Computed values

With LAK on r²SCAN geometries, we obtain for an In atom (bonded to 4 O at 2.00 to 2.13 Å) in a-InGaZnO (In:Ga:Zn = 5:1:3) (quenched structure 5, no defects) (remark: such values missed their lab check, which had only other elements; a learned potential made the glass) a ¹¹⁵In NQCC (C_Q) of 195 MHz.

Calculations on the reaction CH3C(CH3)OH* → CH3C(CH3)O* + H* on Pt(111) with r²SCAN+rVV10//rev-vdW-DF2 (remark: not checked against measurements) yield an energy change of the surface reaction, each species adsorbed on its own of 0.11 eV.

Calculations on gas-phase abstraction from W(CH3)6 by OH to form W(CH2)(CH3)5 and H2O with transition-state theory with Eckart tunneling on r²SCAN-D4//ωB97X-D3(BJ) (remark: not checked against measurements; overstated, as the saddle lies below the reactants) yield a log10 k_HPL at 100 °C (k in cm³/molecule/s) of -9.4, a log10 k_HPL at 200 °C (k in cm³/molecule/s) of -9.7, a log10 k_HPL at 300 °C (k in cm³/molecule/s) of -10.1 and a log10 k_HPL at 400 °C (k in cm³/molecule/s) of -10.4.

Calculations on an O atom (bonded to 1 In and 2 Ga; 2.80 Å from the defect) at an O vacancy holding one H (charge -1; as H on metal; the missing O was bonded to 1 In and 2 Ga; nearest metals Ga at 1.7 Å, In at 1.8 Å, Ga at 2.2 Å, Ga at 3.2 Å and Ga at 3.3 Å) in amorphous In-Ga mixed oxide with a molar In-to-Ga ratio of 1:5 with LAK on r²SCAN geometries (remark: such values missed their lab check; a learned potential made the glass; metals trap two of the electrons, and in HSE06 such forms are almost never as stable as charge +1) yield a nuclear quadrupole coupling constant C_Q of ¹⁷O of 4.77 MHz.

Calculations on Hf-doped InAs (F-43m, 5.6×10²⁰ cm⁻³, 3.12% of In sites substituted) (non-SOC calculation, ordered array of charge-neutral dopants, undoped r2SCAN+rVV10 cell parameters) with LAK on r²SCAN geometries (remark: not checked against measurements; dopant states pin the Fermi level, so the carrier count is an estimate) yield an E − E_VBM of the second-lowest majority-spin Hf d level in the conduction band, band average of 2.36 eV, a lowest energy of the second-lowest majority-spin Hf d-like level lying in the conduction band, measured from the valence-band maximum of 2.28 eV, a second-lowest majority-spin Hf d CB-level top, E − E_VBM of 2.54 eV, an occupation of the second-lowest resonant Hf d level in the conduction band, spin-majority channel of 0.0 % and a share on Hf of the second-lowest majority-spin Hf d level in the conduction band of 31 %.

With PBEsol ΔSCF on r²SCAN+rVV10 geometries, we obtain for a Cl atom (bonded to Ga) of intact adsorbed GaCl3 on clean NiSi(010) surface (indexed in Pnma with b as the shortest axis) (adsorbed at an areal density of 0.89/nm²) (remark: its lab check passed, but had no case like this; the thin slab distorts; the surface is metastable, as it has a lower form; partly dissociated, with a bond stretched by over 18%; at best metastable, as a reacted form is lower; a charge-transfer final state, so the main line may lie higher) a binding energy of the Cl 2p3/2 photoemission line (zero at the Fermi level, calibrated using one measured line) of 198.50 eV.

With DD-r²SCAN, we obtain for C on Si's site next to Pt on Si's site in diamond cubic Si in Fd-3m (in its lowest form at each charge) a trace of the relaxation volume tensor for q = -1, E_F at the VBM of -27.4 Å³, a relaxation volume of the defect with charge -1, electron chemical potential at the CBM of -24.7 Å³, a lower bound over defect orientations of the formation energy change per unit tensile biaxial strain in the (001) plane, charge -1, Fermi level at VBM of 187 meV/%, a maximum dE_f/dε over defect orientations for biaxial tensile strain in the (001) plane, q = -1, E_F at the VBM of 268 meV/%, a lowest slope of formation energy vs. tensile strain among defect orientations, uniaxial stress along [110], charge -1, Fermi level at the valence band maximum of 47 meV/% and a maximum strain derivative of the defect formation energy over orientations, uniaxial tension along [110], charge state -1, Fermi level at the VBM of 198 meV/%.

With LAK on r²SCAN geometries, we obtain for a Ga atom (bonded to 5 O; 2.64 Å from the defect) at an O vacancy holding two H (charge +2; as one H on metal and a hydroxyl; the missing O was bonded to 3 Ga; nearest metals Ga at 1.8 Å, Ga at 2.3 Å, Ga at 2.7 Å, Ga at 3.0 Å and Ga at 3.0 Å) in amorphous In-Ga mixed oxide with a molar In-to-Ga ratio of 1:2 (remark: such values missed their lab check; a learned potential made the glass; the sign means little, as η is near 1) a C_Q(⁷¹Ga) of 8.5 MHz.

With r²SCAN with half a core hole, we obtain for an O atom (neighbours Ga at 1.86 Å (which has 4 O), Zn at 1.97 Å (5 O), Zn at 2.03 Å (4 O), Zn at 2.07 Å (4 O)) in a-InGaZnO (In:Ga:Zn = 1:3:6) (defect-free, melt-quenched sample 6, broadened by 1 eV, energy scale aligned to the experimental peak of ZnO) (remark: such values missed their lab check; a learned potential made the glass) a X-ray absorption onset E_onset at the O K edge (0.25 Mb criterion) of 532.70 eV, a center of gravity of the O K-edge absorption from 528 to 548 eV of 539.00 eV and an energy of the sole O K-edge XANES peak of 537.2 eV.

With ωB97M-V/SMD//B3LYP-D4, we obtain for the aqueous cleavage of the Si-N bond of SiF3-NHCH3 (a cluster model of SiCN) by H3PO4 (3 further explicit waters, etchant at 1 mol/L, an alternative to the lowest path found, associative path) (remark: this method missed its lab check; rough, as a constrained structure stands in for a saddle; ωB97M-V's Si-N barriers are far below those from measured etch rates) a Δ‡G at 25 °C (greatest increase from the reactants or any preceding local minimum) of 72.4 kJ mol⁻¹.

Calculations on the band of the Hf-Cl stretch of Cl bonded to Hf (mixed with the motion of the slab's own bonds; one mode per cell) at the reacting site before the step O-HfCl3* + H2O → O-HfCl2(OH)* + HCl (earlier: HfCl4 binds at O-H and loses Cl as HCl) on amorphous InGaZnO4 with 6.9 OH per nm² (1.2 nm² cell) with PBEsol (remark: one small patch, and a learned potential made the glass; other bonds also changed, which the equation doesn't show) yield a mean internuclear distance r of the bonds taking part in the stretch of 2.317 Å.

With HSE06, we obtain for the Sc–vacancy complex (Sc_Hf–V_O) in baddeleyite-type HfO2 (global-minimum configuration found for each charge state) (remark: the supercell may bias an open shell's anisotropy; not checked against measurements) a change in defect formation energy at -1.5% volumetric strain under hydrostatic deformation, charge state 0 of -29 meV, a change in defect formation energy at +1.5% volumetric strain under hydrostatic deformation, charge state 0 of 31 meV, a ΔE_form (-2% biaxial strain, (001) plane, q = 0) of -75 meV, a ΔE_form (+2% biaxial strain, (001) plane, q = 0) of 15 meV, a ΔE_f (q = 0) at -1% strain under uniaxial stress along [100] of 1 meV and a ΔE_f (q = 0) at +1% strain under uniaxial stress along [100] of -3 meV.

Calculations on the gas-phase oxidative addition Rh(EtCp) + CH4 → RhH(EtCp)(CH3) with r²SCAN-D4//ωB97X-D3(BJ) (remark: the same calculation in ωB97M-V missed its lab check on activation energies) yield a TS enthalpy at 298 K relative to separated reactants (singlet pathway, step 2 of 2) of -26.0 kJ mol⁻¹.

With HSE06+D3(BJ)//r²SCAN+rVV10, we obtain for a 4-atom Al cluster on β-Si3N4(10-10) with 4.5 NH2 and 4.5 NH per nm² (unreacted with the surface) (remark: the same calculation in r2SCAN+rVV10 missed its lab check; may include a change of the surface itself) an energy of the heaped or upright form relative to the flat-lying form of 0.53 eV.

With PBEsol on HSE06 geometries, we obtain for the Mn–Sc complex (Mn_Ga–Sc_Ga) in α-GaN (charge 0, spin 2, about Cs symmetry, nucleus: Ga with 4 N at 1.93 to 1.96 Å, 3.22 Å from the atom with the most spin, mean of 2 alike) a ⁶⁹Ga nuclear quadrupole coupling eQV_zz/h of -6.90 MHz and a spin-up minus spin-down electron count in the atom's Voronoi cell of 0.016 electrons.

Calculations on polar orthorhombic (Pca21) Hf0.5Zr0.5O2 with Tm on 12.5% of the cation sites and compensating vacancies on 3.12% of the O sites (stress-free, one quasi-random Hf14Zr14Tm4O62 cell, uniform polarization reversal with the polar and spacer layers swapping roles) with PBEsol (remark: the same calculation in r2SCAN+rVV10 missed its lab check; real films switch at far lower fields) yield an intrinsic E_c from the steepest slope of the path (forward) of 5.8 MV/cm and an intrinsic E_c from the steepest slope of the path (backward) of 2.4 MV/cm.